Formula; Space group; Case; Method; Remark; Result
a-MoO3 surface (4.1 OH nm⁻²) representing the native oxide of molybdenum; -; reaction O-H* + RuO4 → O* and (RuO4·H)*, A = 1.46 nm² per cell; ωB97M-V//r2SCAN+rVV10; "not checked against measurements; its electronic state is in doubt; one patch of a glass that a learned potential made"; reaction energy (from the separated reactants to the adsorbed products) 0.55 eV
orthorhombic (Pca2_1) Hf0.5Zr0.5O2(111) ferroelectric capacitor with Ru(0001) electrodes at zero bias; -; 6 cation planes thick, ordered alloy, hcp Ru strained to fit the film, abrupt single-domain model, polarization counted from cubic fluorite, with 1/2 O removed and 1/2 F added for each outermost cation at its top interface, polarized away from the top interface; r2SCAN+rVV10; not checked against measurements; out-of-plane polarization in the film's middle as a share of the bulk's 114 %
In-Ga-Zn oxide (amorphous, 2:2:1 metal atomic ratio); -; "In atom (bonded to 5 O; 3.30 Å from the defect) at interstitial H (charge -1; as H on metal; nearest metals Ga at 1.8 Å, In at 1.9 Å, Ga at 2.8 Å, In at 3.1 Å and In at 3.3 Å)"; LAK on r2SCAN geometries; "such values missed their lab check, which had only other elements; a learned potential made the glass; usually not the lowest form at this charge"; quadrupole coupling C_Q of ¹¹⁵In 248 MHz
Al3Sc (scandium trialuminide); -; (111) surface, L12 structure, unreconstructed; r2SCAN+rVV10 on rescaled PBEsol geometries; not checked against measurements; surface energy 1.53 J/m2
Zr (zirconium); No. 194; Bi replacing Zr at the I2 fault, (0001) plane,; RPBE on r2SCAN geometries; not checked against measurements; segregation energy (on the site nearest the fault plane, negative if bound) -0.399 eV
InGaZnO4 (IGZO); No. 10; N_{O} defect, cation-ordered structure, O site coordinated by 2 Ga + 2 Zn (mean distance 2.03 Å), total magnetic moment 1 μB for q = 0 and 0 μB for q = -1; r2SCAN meta-GGA; such energies were too low in their lab check; "vertical photoionization energy (electron release from charge -1) 1.29 eV; vertical emission energy if radiative (hole capture at charge -1) 0.50 eV"
cubic zinc-blende Al0.75Sc0.25N with 2.08% of the cations substituted by Ca and 2.08% by Zr; -; fully relaxed, single Al34Sc12ZrCaN48 SQS; r2SCAN+rVV10; not checked against measurements; energy relative to the wurtzite phase 116.5 meV per formula unit
Li/Ta co-substituted wurtzite GaN with cation-site fractions of 8.33% Li and 8.33% Ta; -; fully relaxed, single Ga40Li4Ta4N48 SQS; DFT-LDA; not checked against measurements; longitudinal sound speed along c at open circuit 6.78 km/s
pristine bixbyite In2O3(111) surface; -; ligand transfer O* + SiF4 → O-SiF3* + F*, which hands F to a top In atom (originally bonded to 5 O), surface area of 1.78 nm² per cell; HSE06-D3(BJ)//r2SCAN+rVV10; "not checked against measurements; the ligand ends on another atom"; reaction energy (from the separated reactants to the product) -1.53 eV
the gas-phase dissociative electron attachment e⁻ + Si(OtBu)2 → Si(OtBu) + OtBu⁻; -; -; PBE0-D3(BJ)//ωB97X-D3(BJ); not checked against measurements; thermochemical threshold energy at 0 K 2.91 eV
a Si dangling bond (backed by two Si and one O) with P in place of the Si near the interface of HfO2 on Si(001); -; 0.6 Å into the Si from interface 2, the lower (001) face of Si against HfO2; HSE06 hybrid DFT; "one site in one model; one charge is only metastable; this method missed its lab check"; transition level above valence band of Si (+1/0) -0.43 eV
the second transition state in the aqueous cleavage of the Si-As bond of SiH2(OH)-AsH2 (a cluster model of arsenic-doped silicon) by HF; -; "3 further explicit waters, etchant at 1 mol/L, associative path; at this point: Si-As breaks and 2 H transfers"; B3LYP-D4/C-PCM; -; "Si-As distance (bond to the leaving group) 2.644 Å; magnitude of the imaginary frequency 853 cm-1"